{"compound": "free-standing wz-ZnO(0001) (bulk space group P6_3mc, thickness of 7 cation layers)", "system": "2×2 cell, 2 OH⁻ on the positive face and 2 H⁺ on the negative face, 1 Mg substituting Zn per 36 Å² cell, dopants in the outermost cation layer of the negative face", "method": "PBEsol on r2SCAN+rVV10 geometries", "remark": "the same calculation in r2SCAN+rVV10 missed its lab check", "segregation energy from the film's middle (negative if favorable) [eV per Mg]": 0.041}
{"compound": "isolated TiO2(101) slab of 6 cation layers cleaved from bulk anatase (I41/amd)", "system": "unpassivated slab, 2×1 in-plane supercell, 1 Mg in place of Ti and 1 missing O per 39 Å², dopants in the second cation plane", "method": "LDA on r2SCAN+rVV10 geometries", "remark": "the same calculation in r2SCAN+rVV10 missed its lab check", "segregation energy from the film's middle (negative if favorable) [eV per Mg]": -0.064}
{"compound": "free-standing (-111) slab of monoclinic (P21/c) Hf0.5Zr0.5O2 with 6 cation layers", "system": "alternating Hf/Zr cation planes, unpassivated, 1 Mg_Hf + 1 V_O per 44 Å² surface cell, dopants in the subsurface (second) cation layer", "method": "one-shot HSE06 on r2SCAN+rVV10 orbitals and geometries", "remark": "the same calculation in r2SCAN+rVV10 missed its lab check; includes a move of the O vacancy to the surface", "segregation energy from the film's middle (negative if favorable) [eV per Mg]": -0.641}